crystal, symmetry, case, theory, "near-Fermi-level density of states (DOS, window half-width ≈ 0.4 eV) [states/eV per atom]"
In7Sn2, P-31m, -, PBEsol, 0.497
Sr9In3O2, P-3, "Ga substituting for In (site 1 of 2), 1 in 9", HSE06, 0.701